Compound, Space group, System, Functional, Result
Cu7Au2, P-31m, -, SevenNet-l3i5 (machine-learned potential), stiffness matrix element C44 32.74 GPa; Poisson's ratio (Voigt–Reuss–Hill average) 0.407; longitudinal sound speed in the polycrystalline material 4.176 km s⁻¹; transverse elastic wave velocity in the polycrystal 1.655 km s⁻¹; Debye temperature ΘD from the average sound velocity 234.7 K
Ag2AlBSe4, I-4, -, r²SCAN-L, hole effective mass mh* harmonically averaged over directions 0.829 m_0
CsAgO2, Cmcm, -, r2SCAN, calculated electronic band gap 1.5 eV
Ti3NbC2N2, R-3m, at 12 GPa, PBEsol, volume per atom 10 A^3/atom